| Formula | Symmetry | Method | Single-crystal elastic constant C33 [GPa] | Single-crystal elastic constant C44 [GPa] | Poisson's ratio (Voigt–Reuss–Hill average) | Longitudinal acoustic velocity (polycrystalline average) [km/s] | Shear sound speed (polycrystalline) [km/s] | Debye temperature ΘD from the average sound velocity [K] |
|---|---|---|---|---|---|---|---|---|
| Zr2TaSiC4 | #156 | PBEsol | 303.3 | 28.26 | 0.365 | 6.050 | 2.791 | 388.0 |
| IrNi2Ge4 | #166 | PBEsol | 285.1 | 72.33 | 0.330 | 4.832 | 2.437 | 330.0 |